Simulation summary

electron-induced cleavage of a free OCH₂CF₃ molecule into neutral CF₃, the HCHO⁺ fragment ion and 2 outgoing electrons, parent molecule: 2,2,2-trifluoroethoxyl radical | r2SCAN-D4//ωB97X-D3(BJ) (remark: not checked against measurements) | thermodynamic threshold (T = 0 K): 11.46 eV
amorphous InGaZnO₄ generated with a cooling rate of 270 K/ps, O atom (bonded to 3 In and 1 Zn; 3.07 Å from the defect) at an O vacancy holding two H (charge 0; as two H on metals; the missing O was bonded to 2 In and 2 Zn; nearest metals Zn at 1.8 Å, Zn at 2.0 Å, In at 2.2 Å, Ga at 3.4 Å and Ga at 3.5 Å) | LAK on r2SCAN geometries (remark: such values missed their lab check; a learned potential made the glass; includes a lasting rearrangement of the glass) | ¹⁷O quadrupolar coupling constant C_Q: 2.54 MHz
α-aluminum oxide [R3̄c], Ge(Al)-v(O) pair, in its lowest form at each charge | r2SCAN (remark: the supercell may bias an open shell's anisotropy; not checked against measurements) | algebraically smallest eigenvalue of Pij, the elastic dipole tensor, in the 0 charge state (positive if the crystal expands): 6.0 eV | second-largest principal component of the elastic dipole tensor for charge state 0 (positive if the defect expands the lattice): 8.5 eV | largest principal value of the elastic dipole tensor in charge state 0 (positive for lattice expansion): 11.4 eV
one Bi atom on free-standing monolayer 1H-MoS2 with O in place of one S of the upper face, where it lands from above | r2SCAN+rVV10 | Bader partial charge of bismuth: 0.23 e | atomic moment of bismuth by Hirshfeld analysis: 2.48 μ_B | total spin moment M_tot: 3 μ_B | closest Bi–O distance: 2.86 angstrom
LaCl3(10-10), reaction La* + Cl* + CH3COOH(g) → La(CH3COO)* + HCl(g) at a top La atom (originally bonded to 8 Cl), 1.96 nm² cell | rev-vdW-DF2//r2SCAN+rVV10 (remark: not checked against measurements) | ΔE_uptake of the ligand: -0.38 eV
OH-covered SiO₂ (101) surface (α-cristobalite model) with 4.9 (Si-O)3Si-OH groups per nm², etch step (*NH)2(*O)SiF + HF(g) + H2O(g) → (*NH)(*O)SiF2···*NH2 + H2O(g) (HF adding across the Si-N back bond, with H2O as the proton's relay; NH in place of two of the site's O neighbours), 1.63 nm² cell | r2SCAN+rVV10 | r(Si-F) at the TS, bond formed: 1.95 angstrom | r(O-H) at the TS, bond formed: 1.09 angstrom | r(N-H) at the TS, bond formed: 1.62 angstrom | fluorine-hydrogen distance in the transition-state geometry, for the bond that breaks: 1.29 angstrom | oxygen-hydrogen distance in the transition-state geometry, for the bond that breaks: 1.05 angstrom | lower bound on the imaginary frequency of the transition state: 293 cm⁻¹
regular Ge-Ge bond near the GeO₂/Ge(001) interface, 1.1 Å into the Ge from interface 1, total charge 0, reaction: Ge-Ge + H2 → Ge-H + H-Ge | HSE06 (remark: one path at one site in one model; not checked against measurements) | energy at the top of the minimum-energy path relative to the unreacted neutral site and isolated H₂: 2.99 eV | energy change from the isolated neutral site and gaseous H₂ to the final state: 1.36 eV
LaOs₂Si₂ [I4/mmm], r2SCAN structure | PBEsol | ρ₀λ product along a (constant mean free path approximation): 22.0 ×10⁻¹⁶ Ω m² | product of bulk resistivity and electron mean free path for current along c, with constant mean free path: 9.47 ×10⁻¹⁶ Ω m² | product of bulk resistivity and electron mean free path ρ0λ (constant λ, conductivity averaged over directions): 15.3 ×10⁻¹⁶ Ω m²